Simulation summary

Ca₄P₆O₁₉ (P1̄, no. 2), N-for-O substitution (N_O), 2i Wyckoff site with reduced coordinates (0.39, 0.73, 0.72) / r2SCAN with HSE06 band edges / N_unpaired (q = +1) 0.00 / N_unpaired (q = 0) 1 / N_unpaired (q = -1) 0.00
hafnia (Pca2₁, no. 29), Si-for-O substitution (Si_O), Wyckoff position 4a (0.13, 0.43, 0.36) / r2SCAN with HSE06 band edges (remark: further charges may be stable) / N_unpaired (q = +4) 0.00 / N_unpaired (q = +2) 0.00 / N_unpaired (q = +1) 1 / N_unpaired (q = 0) 0.00 / N_unpaired (q = -2) 0.00
Ag₂CdSiTe₄ (I4̄2m, no. 121), P-for-Si substitution (P_Si) / r2SCAN+rVV10 with HSE06 band edges / N_unpaired (q = +1) 0.00 / N_unpaired (q = 0) 1 / N_unpaired (q = -1) 0.00
C2H10As2N2O4 (C2/c), H vacancy, site 8f at 0.15 0.19 0.95 / r2SCAN+rVV10 with HSE06 band edges / N_unpaired (q = +1) 0.00 / N_unpaired (q = 0) 1 / N_unpaired (q = -1) 0.00
InSiS₃ (C2/m, no. 12), S vacancy (V_S), 4i Wyckoff site with reduced coordinates (0.43, 0, 0.74) / r2SCAN+rVV10 with HSE06 band edges (remark: further charges may be stable) / N_unpaired (q = 0) 0.00 / N_unpaired (q = -1) 1 / N_unpaired (q = -2) 0.00
GaPSeS₃ (P1, no. 1), N-for-Se substitution (N_Se) / r2SCAN with HSE06 band edges (remark: further charges may be stable) / N_unpaired (q = 0) 1 / N_unpaired (q = -1) 0.00
YSc₂In₃Se₆ (C2/m, no. 12), Zr-for-Y substitution (Zr_Y) / r2SCAN+rVV10 with HSE06 band edges / N_unpaired (q = +1) 0.00 / N_unpaired (q = 0) 1 / N_unpaired (q = -1) 2
SrZn₂(AsO₄)₂ (P2₁/c, no. 14), As vacancy (V_As), on the 4e position, fractional coordinates 0.45, 0.7, 0.06 / r2SCAN with HSE06 band edges / N_unpaired (q = -3) 0.00 / N_unpaired (q = -5) 0.00
KCuZrS3 (Cmcm), S vacancy, site 8f at 0 0.38 0.55 / r2SCAN with HSE06 band edges / N_unpaired (q = +2) 0.00 / N_unpaired (q = +1) 1 / N_unpaired (q = 0) 0.00
Sr₂MgSb₂ (Cmc2₁, no. 36), Sb vacancy (V_Sb), Wyckoff position 4a (0, 0.44, 0.79) / r2SCAN+rVV10 with HSE06 band edges / N_unpaired (q = +2) 1 / N_unpaired (q = +1) 0.00 / N_unpaired (q = 0) 1
KBi₄F₁₃ (I4̄, no. 82), K-on-Bi antisite defect (K_Bi) / r2SCAN with HSE06 band edges (remark: further charges may be stable) / N_unpaired (q = -1) 1 / N_unpaired (q = -2) 0.00
lanthanum disilicate (C2/m, no. 12), O self-interstitial (Oᵢ) / r2SCAN with HSE06 band edges / N_unpaired (q = +2) 0.00 / N_unpaired (q = +1) 1 / N_unpaired (q = 0) 0.00 / N_unpaired (q = -1) 1 / N_unpaired (q = -2) 0.00
Ba₃Ti₂O₇ (Fmm2, no. 42), Ti vacancy (V_Ti) / r2SCAN with HSE06 band edges (remark: further charges may be stable) / N_unpaired (q = +2) 0.00 / N_unpaired (q = 0) 0.00 / N_unpaired (q = -3) 1 / N_unpaired (q = -4) 0.00
NaS2 (I-42d), Na vacancy, site 8d at 0.27 0.25 0.12 / r2SCAN with HSE06 band edges (remark: further charges may be stable) / N_unpaired (q = 0) 1 / N_unpaired (q = -1) 0.00
Y₃CuGeS₇ (P6₃, no. 173), Cu-on-Y antisite defect (Cu_Y) / r2SCAN with HSE06 band edges / N_unpaired (q = 0) 0.00 / N_unpaired (q = -1) 1 / N_unpaired (q = -2) 0.00 / N_unpaired (q = -4) 0.00
ilmenite-type MgGeO3 (R-3), Al on Ge's site / r2SCAN with HSE06 band edges (remark: further charges may be stable) / N_unpaired (q = 0) 1 / N_unpaired (q = -1) 0.00